- GaAlAsSb (P3m1), +2% biaxial strain in the (0001) plane: rev-vdW-DF2 (remark: doubtful: the gap is so narrow that the bands may be inverted) m_h* (harmonic average over directions) 0.134 m_0
- rhombohedral Zn5MgO6 (R3, No. 146), (10-10) plane strained biaxially by +1.5%: DFT (PBEsol) m_h* (harmonic average over directions) 0.551 m_0, strain-induced change in total energy 2.939 meV atom⁻¹, mean biaxial stress (tension positive) 2.841 GPa
- monoclinic Sn2TiHfS8 (C2/m, No. 12): GLLB-SC (remark: doubtful) m_h* (harmonic average over directions) 0.462 m_0
- CaZrO3 (Cm): DFT (PBE) (remark: doubtful) m_h* (harmonic average over directions) 2.987 m_0